DFT results

Crystal & Symmetry & Method & Result \\
\hline
FeAcN₂ & P3₁21 & DFT-r2SCAN & average Bader charge of Fe 1.26 e; average Bader charge of Ac 2.02 e; average Bader charge of N -1.64 e \\
Y₈P₃Se₄S & R-3m & DFT-r2SCAN & average Bader charge of Y 1.77 e; average Bader charge of P -2.12 e; average Bader charge of Se -1.52 e; average Bader charge of S -1.69 e \\